Calculated properties

cubic Y₂O₃ (#206), defect pair of a zirconium-on-yttrium substitution and a fluorine-on-oxygen substitution, charge -1, spin 1/2, on the Y site with 6 O at a mean 2.28 Å, about C1 symmetry, nucleus: Y with 6 O at 2.24 to 2.39 Å, 3.77 Å from the atom with the most spin
functional: DD-PBE0 on HSE06 geometries
remark: hardly checked against measurements for such a metal; the orbital term is left out, and may be large; the isotropic part lacks core polarization
⁸⁹Y Fermi contact coupling a_iso: -27.1 MHz
anisotropic ⁸⁹Y hyperfine parameter b (A∥ = a + 2b): -3.05 MHz